Relaxed structures from a DFT study of these cases:
- a regular As-As bond with added H and F near the interface of Al2O3 on As-terminated In0.5Ga0.5As(001)
- a regular As-As bond near the interface of Al2O3 on As-terminated In0.5Ga0.5As(001)

They can include metastable forms and reference structures, such as a clean host or a free molecule. Learned potentials proposed many of the starting structures, and made any amorphous part.

A periodic cell (Al58As56FGa24H5In24O81, charge +2), relaxed in r2SCAN:
249
Lattice="11.849 0 0 0 11.7451 0 -0.5169 -0.4714 31.2563" pbc="T T T"
As 7.973 2.111 0.21
As 4.133 4.747 0.206
As 0.603 6.541 0.24
As 8.296 7.814 0.204
As 0.888 0.681 0.284
As 10.619 4.849 0.316
H 5.21 5.802 0.403
As 9.722 9.814 0.609
As 3.728 9.477 0.958
In 6.219 8.956 1.355
In 11.809 2.825 1.521
In 5.71 2.992 1.578
Ga 8.58 0.119 1.713
Ga 2.448 5.78 1.685
Ga 9.075 5.961 1.842
In 11.746 8.59 1.786
Ga 2.548 11.632 1.846
As 3.842 7.601 2.715
As 4.125 1.434 3.016
As 7.355 4.518 2.981
As 10.057 1.554 3.075
As 1.395 4.236 3.228
As 7.346 10.33 3.23
As 1.234 10.222 3.325
As 10.157 7.374 3.46
Ga 8.641 2.975 4.546
In 5.801 5.943 4.522
In 5.641 0.016 4.622
Ga 2.844 2.889 4.614
Ga 2.685 8.804 4.645
In 11.511 0.078 4.667
In 11.703 5.731 4.743
Ga 8.73 8.878 4.734
As 7.288 1.496 6.018
As 4.164 4.473 5.981
As 1.426 1.449 6.054
As 9.987 4.343 6.109
As 1.418 7.299 6.112
As 7.284 7.407 6.078
As 4.074 10.265 6.071
As 10.039 10.324 6.186
In 11.652 2.89 7.544
In 5.736 2.98 7.525
Ga 2.783 5.86 7.537
Ga 8.643 5.865 7.547
Ga 2.732 -0.015 7.569
Ga 8.627 0.045 7.555
In 5.672 8.838 7.572
In 11.659 8.789 7.587
As 10.034 1.445 8.993
As 4.117 1.495 8.98
As 1.389 4.412 8.957
As 7.296 4.423 9.034
As 4.121 7.308 8.993
As 10.002 7.334 9.007
As 1.387 10.269 9.047
As 7.275 10.314 8.994
Ga 8.698 2.923 10.445
Ga 2.744 2.971 10.442
In 5.707 0.024 10.497
In 11.592 -0.027 10.505
In 11.597 5.817 10.458
In 5.674 5.873 10.521
Ga 2.755 8.748 10.461
Ga 8.615 8.827 10.464
As 1.339 1.54 11.86
As 7.339 1.504 11.926
As 10.043 4.322 11.949
As 1.369 7.266 11.891
As 7.278 7.341 11.948
As 4.152 10.192 11.886
As 9.963 10.268 11.946
As 4.088 4.394 11.981
Ga 2.74 0.001 13.151
Ga 8.622 5.792 13.339
In 11.552 8.688 13.299
Ga 8.661 0.058 13.447
In 5.786 2.98 13.425
In -0.203 2.911 13.511
Ga 2.669 5.825 13.452
In 5.714 8.777 13.506
As 1.236 10.389 14.492
As 4.149 1.36 14.603
As 10.018 7.159 14.767
As 3.971 7.337 14.909
As 7.349 10.323 14.901
As 10.06 1.468 15.04
As 7.283 4.49 14.971
As 1.366 4.344 15.057
Ga 2.621 9.116 16.003
Ga 2.873 2.666 16.212
Ga 8.867 8.815 16.173
In 5.541 -0.076 16.295
In -0.214 -0.224 16.367
Ga 8.643 2.997 16.45
In 5.469 5.819 16.465
In 11.508 5.819 16.492
As 0.714 8.077 17.338
As 7.163 7.576 17.514
As 1.989 0.684 17.618
As 4.559 3.632 17.649
H 8.384 0.36 17.666
As 7.279 1.405 17.741
H 8.157 6.438 17.678
As 3.606 10.567 17.692
As 10.623 9.551 17.805
As 10.053 4.465 18.266
H 1.179 7.924 18.771
Al 3.075 3.907 19.453
O 1.457 4.598 19.801
O 9.546 11.43 19.797
O 0.027 1.877 19.865
Al -0.101 3.679 19.899
O 6.896 5.786 19.879
Al 1.622 0.961 20.04
Al 8.665 5.646 19.993
Al 6.939 7.745 19.998
O 6.868 9.524 20.122
Al 7.415 1.65 20.206
F 4.237 9.172 20.179
O 4.404 0.204 20.376
Al 10.382 1.032 20.4
O 9.095 2.288 20.503
O 2.805 2.375 20.466
O 8.78 7.418 20.481
Al 8.222 10.595 20.516
O 3.863 5.068 20.624
Al 5.4 10.558 20.652
O 6.035 2.663 20.777
O 7.042 0.085 20.94
Al 4.461 1.794 20.885
Al 5.515 5.638 20.963
Al 2.158 5.75 21.11
O 1.106 -0.209 21.22
O 5.59 7.373 21.267
O 2.614 7.413 21.477
O 8.818 4.859 21.61
O 11.232 3.688 21.654
O 0.377 6.27 21.68
Al 9.787 8.198 21.776
Al 4.155 8.333 21.888
O -0.335 8.789 21.861
O 9.073 9.843 21.926
Al 9.351 3.209 22.052
O 10.502 0.812 22.22
O 4.843 9.994 22.261
Al 0.659 10.301 22.325
Al 1.063 7.757 22.439
Al 6.178 3.182 22.541
O 6.288 4.975 22.458
O 4.363 2.546 22.576
O 2.027 4.707 22.592
O 7.815 2.426 22.696
Al 0.214 4.879 22.712
Al 7.946 5.735 22.916
Al 2.764 3.203 22.981
O 1.919 9.339 23.05
Al 9.791 11.05 22.989
O 9.148 7.1 23.067
Al 11.462 1.863 23.326
O 1.302 2.349 23.373
O 10.128 2.955 23.731
O 4.061 7.679 23.729
O 11.356 10.68 23.728
Al 4.866 10.919 23.722
O 5.943 0.699 23.833
O 8.546 -0.147 24.069
Al 7.559 1.333 24.055
O 3.585 0.434 24.249
O 1.155 7.3 24.188
O 6.082 3.137 24.387
O 8.339 4.726 24.372
O -0.363 5.087 24.404
Al 4.677 1.861 24.536
O 7.003 6.733 24.472
O 6.175 9.937 24.512
Al 2.587 8.52 24.578
O 3.229 3.189 24.751
Al 8.733 7.452 24.78
Al 5.28 7.12 24.851
O 9.007 9.123 24.927
O -0.027 1.269 24.978
Al 9.959 4.265 24.972
O 3.783 9.885 24.963
Al 6.638 4.721 25.078
Al 7.789 10.284 25.068
Al 1.519 2.222 25.306
O 4.98 5.421 25.342
Al -0.161 11.322 25.344
Al 0.718 6.12 25.436
O 7.973 1.6 25.807
Al 3.011 11.327 25.758
Al 3.536 4.533 25.901
O 1.317 10.604 25.935
O 2.358 5.778 26.024
O 9.667 6.639 25.998
Al 5.339 9.79 26.101
O 4.981 1.833 26.34
O 2.454 1.153 26.4
O 0.972 3.462 26.367
O 5.317 8.029 26.408
O 2.227 8.311 26.381
O 10.382 -0.032 26.527
O 9.877 3.387 26.5
Al 9.591 1.601 26.618
Al 6.609 2.315 26.695
O 6.817 4.088 26.728
O 7.093 10.269 26.707
O 4.35 10.947 27.063
O 0.252 6.605 27.169
Al 10.35 7.586 27.328
O 11.166 9.174 27.327
Al 1.151 9.428 27.384
O 3.539 3.715 27.507
Al 2.206 6.872 27.535
Al 3.556 1.897 27.591
Al 10.712 10.776 28.025
Al 1.131 3.486 28.084
Al 5.222 7.52 28.113
O 8.554 8.335 28.177
Al 9.716 3.632 28.334
Al 6.764 4.769 28.341
O 3.877 6.403 28.274
Al 7.773 9.917 28.284
O 9.435 1.839 28.409
O 6.942 1.906 28.362
O 6.627 6.518 28.491
O 0.573 10.996 28.453
O -0.474 4.049 28.7
O 1.759 5.151 28.717
O 1.917 1.993 28.752
O 8.457 4.811 28.785
O 1.83 8.331 28.757
O 9.115 11.02 28.756
Al 4.798 11.091 28.799
O 10.26 6.681 28.871
O 4.496 1.206 28.982
Al 3.637 4.766 28.993
Al -0.03 5.779 28.97
O 4.731 8.983 28.991
Al 8.441 6.753 29.07
O 6.609 11.013 29.144
Al 8.058 0.731 29.188
O 5.462 3.994 29.232
Al 1.627 0.329 29.465
O 3.066 10.883 29.52
Al 5.749 2.255 29.646
Al 3.089 9.096 29.725
H 9.62 9.526 30.434

A periodic cell (Al58As56FGa24H5In24O81), relaxed in r2SCAN:
249
Lattice="11.849 0 0 0 11.7451 0 -0.5169 -0.4714 31.2563" pbc="T T T"
As 0.906 0.722 0.21
As 4.153 4.733 0.214
As 7.98 2.098 0.256
As 8.113 7.736 0.264
As 10.649 4.847 0.408
H 5.26 5.755 0.415
As 0.675 6.509 0.506
As 3.458 9.342 0.622
As 9.593 9.7 0.643
In 11.806 2.758 1.543
In 5.786 8.727 1.539
Ga 2.639 11.464 1.577
Ga 8.524 0.017 1.734
In 5.723 2.946 1.664
Ga 2.625 5.73 1.9
Ga 8.999 5.944 1.86
In 11.686 8.617 1.876
As 4.094 1.314 2.973
As 10.083 1.399 3.092
As 7.378 4.425 3.093
As 4.181 7.208 3.173
As 7.242 10.189 3.187
As 1.415 4.121 3.276
As 1.386 10.144 3.28
As 10.13 7.297 3.503
Ga 8.681 2.845 4.544
In 5.637 -0.062 4.603
Ga 2.845 2.731 4.641
Ga 2.794 8.658 4.646
In 11.58 11.63 4.638
In 11.713 5.649 4.747
In 5.71 5.727 4.664
Ga 8.641 8.768 4.735
As 7.302 1.383 6.035
As 1.412 1.309 6.086
As 4.157 4.217 6.125
As 10.005 4.246 6.123
As 1.437 7.207 6.126
As 7.277 7.243 6.122
As 4.096 10.186 6.103
As 10.023 10.199 6.165
Ga 8.645 -0.067 7.543
In 11.661 2.789 7.54
Ga 2.781 5.727 7.54
In 5.752 2.793 7.604
Ga 8.658 5.77 7.559
In 5.692 8.725 7.567
In 11.646 8.675 7.572
Ga 2.735 11.615 7.593
As 10.036 1.35 8.998
As 1.386 4.301 8.987
As 4.116 7.207 8.993
As 10.016 7.229 9.038
As 7.288 10.208 9.005
As 4.115 1.345 9.055
As 7.309 4.315 9.053
As 1.374 10.152 9.059
Ga 8.709 2.831 10.449
In 5.721 -0.111 10.529
In 11.596 -0.117 10.499
Ga 2.751 2.871 10.46
In 11.607 5.716 10.472
In 5.681 5.782 10.508
Ga 2.756 8.644 10.459
Ga 8.625 8.732 10.466
As 1.338 1.445 11.877
As 7.343 1.415 11.933
As 1.373 7.176 11.905
As 4.145 10.083 11.914
As 10.045 4.232 11.968
As 4.092 4.32 11.992
As 7.274 7.257 11.956
As 9.961 10.191 11.955
Ga 2.745 -0.086 13.164
Ga 8.625 5.717 13.333
In 11.564 8.62 13.289
Ga 8.665 -0.012 13.448
In 5.793 2.904 13.415
In -0.196 2.827 13.516
Ga 2.676 5.754 13.459
In 5.719 8.691 13.522
As 1.227 10.32 14.51
As 4.156 1.292 14.606
As 10.019 7.102 14.754
As 3.964 7.271 14.93
As 7.347 10.266 14.907
As 7.285 4.422 14.965
As 10.057 1.401 15.051
As 1.365 4.278 15.058
Ga 2.621 9.061 16.02
Ga 2.877 2.613 16.203
Ga 8.88 8.764 16.158
In 5.543 -0.13 16.312
Ga 8.64 2.94 16.444
In -0.221 11.466 16.382
In 5.479 5.755 16.454
In 11.505 5.765 16.472
As 0.711 8.012 17.349
As 7.161 7.543 17.477
As 1.978 0.658 17.608
As 4.57 3.577 17.64
H 8.386 0.32 17.682
H 8.157 6.411 17.671
As 3.585 10.535 17.705
As 7.284 1.363 17.753
As 10.622 9.488 17.814
As 10.036 4.435 18.243
H 1.162 7.84 18.785
Al 3.084 3.921 19.42
O 1.465 4.614 19.749
O 9.585 -0.287 19.751
O 6.901 5.799 19.841
O 0.039 1.891 19.885
Al -0.099 3.687 19.86
Al 6.967 7.782 19.945
Al 1.633 0.99 20.024
Al 8.662 5.651 19.966
O 6.926 9.562 20.071
Al 7.449 1.662 20.214
F 4.294 9.242 20.154
O 4.471 0.251 20.336
O 2.816 2.395 20.434
O 8.809 7.424 20.417
Al 10.419 1.006 20.475
O 9.131 2.283 20.515
Al 8.284 10.626 20.505
O 3.877 5.101 20.574
Al 5.482 10.62 20.64
O 6.064 2.696 20.747
O 7.083 0.097 20.947
Al 4.481 1.84 20.852
Al 5.527 5.685 20.932
Al 2.177 5.788 21.048
O 1.168 -0.173 21.214
O 5.621 7.423 21.203
O 2.668 7.452 21.402
O 11.205 3.783 21.586
O 8.801 4.915 21.605
O 0.408 6.348 21.583
Al 9.865 8.205 21.669
Al 4.202 8.394 21.839
O -0.286 8.861 21.822
O 9.115 9.823 21.87
Al 9.362 3.266 22.013
O 4.907 10.047 22.237
O 10.551 0.729 22.258
Al 0.675 10.375 22.338
O 6.291 5.045 22.437
Al 1.129 7.826 22.351
O 4.365 2.621 22.529
Al 6.184 3.255 22.493
O 2.002 4.728 22.521
Al 0.194 4.963 22.622
O 7.821 2.515 22.665
Al 7.961 5.85 22.916
Al 2.749 3.237 22.957
O 9.307 7.13 23.003
O 1.969 9.393 22.994
Al 9.743 10.783 23.215
Al 11.444 1.818 23.346
O 1.29 2.371 23.381
O 10.135 2.977 23.68
O 4.129 7.737 23.657
Al 4.891 10.987 23.695
O 5.947 0.771 23.798
O 11.429 10.695 23.797
Al 7.546 1.447 24.04
O 8.547 -0.002 24.058
O 1.261 7.298 24.058
O 3.598 0.509 24.202
O 7.105 6.999 24.244
O 6.114 3.163 24.34
O -0.376 5.153 24.32
O 8.349 4.823 24.388
Al 4.686 1.927 24.515
Al 2.65 8.563 24.513
O 9.092 9.401 24.541
O 6.219 10.047 24.503
Al 8.813 7.678 24.634
O 3.261 3.287 24.711
Al 5.392 7.198 24.745
Al 9.987 4.272 24.907
O 3.818 9.951 24.912
O -0.052 1.351 25.039
Al 6.691 4.663 25.094
Al 7.807 10.443 25.071
Al 1.51 2.314 25.296
O 5.113 5.494 25.277
Al 0.824 6.125 25.299
Al -0.135 -0.35 25.395
Al 3.059 -0.331 25.721
O 7.947 1.656 25.826
Al 3.636 4.623 25.864
O 2.456 5.855 25.947
O 1.374 10.716 25.929
O 9.571 6.946 25.984
Al 5.377 9.83 26.071
O 4.981 1.965 26.324
O 0.966 3.602 26.304
O 5.37 8.064 26.317
O 2.254 8.399 26.285
O 2.484 1.258 26.353
O 10.324 -0.019 26.501
O 9.894 3.44 26.46
Al 9.587 1.642 26.606
O 6.846 4.107 26.746
O 7.19 10.232 26.699
Al 6.608 2.341 26.772
O 0.306 6.703 26.898
O 4.47 11.108 26.931
Al 10.596 7.53 27.26
O 11.17 9.225 27.273
Al 1.164 9.514 27.315
O 3.531 3.84 27.491
Al 2.166 6.958 27.461
Al 3.537 2.019 27.585
Al 1.13 3.628 28.027
Al 5.242 7.591 28.044
Al 10.664 10.795 28.022
O 3.865 6.5 28.231
Al 9.728 3.689 28.308
Al 6.791 4.839 28.349
O 9.432 1.908 28.379
O 6.952 2.019 28.437
O 6.632 6.572 28.437
O 8.473 8.445 28.431
Al 7.744 9.996 28.357
O 0.511 11.099 28.377
O 1.816 8.426 28.639
O 1.897 2.115 28.675
O -0.469 4.077 28.729
O 1.702 5.286 28.717
Al 4.801 11.222 28.694
O 8.496 4.888 28.772
O 4.746 9.129 28.789
O 9.104 11.101 28.787
O 4.501 1.332 28.948
O 10.376 6.728 28.851
Al 3.646 4.885 28.997
Al 8.479 6.828 29.121
O 6.591 11.162 29.087
Al 8.056 0.807 29.229
O 5.464 4.093 29.229
O 3.022 11.027 29.214
Al 1.583 0.431 29.363
Al -0.056 5.713 29.366
Al 3.094 9.256 29.572
Al 5.727 2.357 29.712
H 9.518 9.413 30.475

A periodic cell (Al58As56FGa24H5In24O81, charge -2), relaxed in r2SCAN:
249
Lattice="11.849 0 0 0 11.7451 0 -0.5169 -0.4714 31.2563" pbc="T T T"
As 3.953 4.687 0.062
As 0.983 0.602 0.273
As 8.191 7.623 0.315
As 8.796 1.702 0.435
As 10.653 4.737 0.425
H 5.24 5.406 0.407
As 0.644 6.421 0.506
As 3.582 9.36 0.605
As 9.729 9.533 0.686
In 6.343 2.565 1.193
In 11.681 2.571 1.539
In 5.892 8.659 1.527
Ga 2.829 11.495 1.608
Ga 2.637 5.657 1.824
Ga 9.065 5.815 1.923
In -0.027 8.533 1.895
Ga 8.858 11.563 1.889
As 4.381 1.351 2.846
As 7.461 4.214 3.02
As 4.249 7.119 3.121
As 1.455 4.006 3.208
As 7.36 10.084 3.232
As 1.535 10.085 3.278
As 10.269 1.249 3.379
As 10.236 7.211 3.519
Ga 3.014 2.687 4.51
In 5.812 5.593 4.545
Ga 8.78 2.769 4.601
Ga 2.915 8.578 4.629
In 5.725 11.634 4.552
In -0.025 5.54 4.727
Ga 8.731 8.658 4.755
In -0.044 11.492 4.801
As 1.625 1.279 6.103
As 7.375 1.297 6.065
As 4.25 4.165 6.094
As 1.527 7.134 6.116
As 7.346 7.114 6.096
As 4.208 10.127 6.098
As 10.101 4.197 6.163
As 10.113 10.087 6.214
In -0.07 2.71 7.505
Ga 2.874 5.663 7.518
In 5.79 8.636 7.526
Ga 8.733 11.604 7.549
In 5.822 2.732 7.585
Ga 8.745 5.712 7.57
In -0.11 8.573 7.589
Ga 2.877 11.563 7.606
As 10.127 1.299 8.995
As 1.472 4.24 8.988
As 4.194 7.158 8.992
As 7.361 10.13 9.007
As 4.212 1.306 9.099
As 7.377 4.256 9.058
As 10.087 7.168 9.078
As 1.463 10.099 9.054
Ga 8.785 2.781 10.438
Ga 2.823 2.827 10.473
In -0.164 5.644 10.47
In 5.751 5.73 10.5
Ga 2.832 8.597 10.454
Ga 8.698 8.685 10.478
In -0.174 11.57 10.486
In 5.812 11.572 10.529
As 1.391 1.405 11.889
As 7.415 1.373 11.941
As 1.432 7.133 11.908
As 4.205 10.049 11.925
As 10.101 4.19 11.982
As 4.147 4.295 12.011
As 7.327 7.217 11.967
As 10.023 10.163 11.969
Ga 2.797 -0.121 13.17
Ga 8.678 5.685 13.337
In 11.621 8.58 13.282
In 5.85 2.867 13.404
Ga 8.728 -0.038 13.46
In -0.151 2.784 13.524
Ga 2.725 5.729 13.471
In 5.771 8.656 13.525
As 1.27 10.287 14.519
As 4.192 1.28 14.612
As 10.058 7.086 14.764
As 4.002 7.256 14.946
As 7.391 10.247 14.915
As 7.322 4.399 14.969
As 10.091 1.387 15.083
As 1.393 4.256 15.072
Ga 2.658 9.043 16.04
Ga 2.904 2.597 16.21
Ga 8.917 8.748 16.171
In 5.575 -0.148 16.303
In -0.186 11.44 16.381
Ga 8.664 2.937 16.462
In 5.518 5.735 16.454
In 11.528 5.75 16.485
As 0.742 7.996 17.374
As 7.171 7.553 17.483
As 1.993 0.647 17.617
H 8.381 0.333 17.719
As 4.567 3.587 17.665
H 8.17 6.433 17.724
As 3.617 10.537 17.712
As 7.277 1.375 17.759
As 10.655 9.476 17.834
As 10.004 4.473 18.263
H 1.19 7.825 18.811
Al 3.043 3.96 19.41
O 1.423 4.65 19.738
O 9.547 -0.258 19.759
O -0.006 1.921 19.869
Al -0.138 3.718 19.864
O 6.863 5.838 19.851
Al 1.589 1.018 20.021
Al 8.623 5.694 19.996
Al 6.926 7.821 19.952
O 6.88 9.601 20.074
Al 7.398 1.699 20.22
F 4.242 9.29 20.171
O 4.419 0.294 20.36
O 2.765 2.428 20.398
O 8.762 7.472 20.434
Al 10.372 1.045 20.481
O 9.076 2.321 20.525
Al 8.238 10.666 20.512
O 3.828 5.151 20.557
O 6.02 2.731 20.748
Al 5.435 10.665 20.655
O 7.032 0.133 20.947
Al 4.426 1.891 20.852
Al 5.479 5.726 20.931
Al 2.127 5.837 21.033
O 1.1 -0.13 21.218
O 5.567 7.465 21.194
O 2.617 7.502 21.384
O 11.159 3.813 21.587
O 8.753 4.963 21.638
O 0.354 6.393 21.551
Al 9.805 8.261 21.692
Al 4.151 8.437 21.847
O -0.347 8.907 21.81
O 9.054 9.881 21.892
Al 9.295 3.3 22.031
O 10.498 0.79 22.261
Al 1.075 7.878 22.324
O 4.862 10.09 22.251
Al 0.594 10.424 22.349
O 6.23 5.084 22.433
O 4.303 2.701 22.505
Al 6.123 3.297 22.498
O 1.953 4.797 22.512
Al 0.137 5.018 22.608
O 7.76 2.557 22.689
Al 2.709 3.319 22.98
Al 7.89 5.901 22.951
O 9.255 7.187 23.022
O 1.905 9.445 22.98
Al 11.395 1.886 23.333
Al 9.648 10.849 23.255
O 1.237 2.463 23.366
O 10.075 3.029 23.685
O 4.068 7.772 23.651
Al 4.822 11.044 23.705
O 5.865 0.831 23.804
O 11.345 10.731 23.803
O 1.199 7.344 24.019
O 8.476 0.103 24.102
Al 7.436 1.542 24.114
O 3.531 0.573 24.205
O 7.038 7.094 24.19
O 6.065 3.186 24.342
O 11.388 5.217 24.29
O 8.269 4.874 24.428
Al 2.581 8.611 24.508
O 8.999 9.493 24.547
O 6.153 10.134 24.523
Al 4.626 1.978 24.575
Al 8.72 7.769 24.633
O 3.225 3.356 24.717
Al 5.337 7.226 24.735
Al 9.927 4.313 24.919
O 3.743 10.003 24.901
O -0.08 1.384 24.996
Al 7.728 10.541 25.116
Al 6.641 4.63 25.175
Al 1.433 2.375 25.281
O 5.089 5.52 25.306
Al 0.757 6.175 25.259
Al -0.207 -0.293 25.399
Al 2.986 -0.274 25.721
O 7.784 1.657 25.942
Al 3.569 4.692 25.889
O 2.393 5.928 25.893
O 1.304 10.782 25.929
O 9.443 7.042 25.998
Al 5.303 9.879 26.084
O 0.867 3.685 26.247
O 2.411 1.329 26.327
O 5.312 8.109 26.282
O 2.166 8.467 26.269
O 4.907 2.066 26.378
O 10.252 0.064 26.491
O 9.802 3.467 26.459
Al 9.452 1.684 26.655
O 7.099 10.267 26.727
O 6.804 4.094 26.818
O 0.212 6.79 26.812
O 4.406 11.187 26.906
Al 6.504 2.343 27.004
Al 10.525 7.592 27.238
O 11.086 9.294 27.249
Al 1.085 9.587 27.322
Al 2.063 7.02 27.441
O 3.335 3.919 27.503
Al 3.395 2.101 27.599
Al 1.069 3.728 27.978
Al 5.179 7.641 28.011
Al 10.569 10.852 28.014
O 3.777 6.587 28.149
Al 9.65 3.74 28.341
O 9.3 1.98 28.396
Al 6.715 4.899 28.391
O 6.567 6.634 28.423
Al 7.642 10.062 28.398
O 0.414 11.165 28.365
O 8.369 8.515 28.498
O 1.75 2.166 28.639
O 1.571 5.441 28.63
O 1.734 8.492 28.63
Al 4.708 -0.43 28.681
O 6.809 2.128 28.716
O 11.311 4.145 28.692
O 4.686 9.191 28.719
O 9.011 11.158 28.746
O 8.43 4.956 28.79
O 10.318 6.796 28.83
O 4.358 1.4 28.915
Al 3.533 5.03 29.018
Al 8.417 6.885 29.142
O 6.487 11.245 29.109
O 5.298 4.233 29.152
O 2.933 11.061 29.167
Al 1.497 0.476 29.373
Al 7.978 0.851 29.359
Al -0.136 5.77 29.378
Al 3.049 9.296 29.549
Al 5.381 2.539 29.856
H 9.566 9.372 30.515
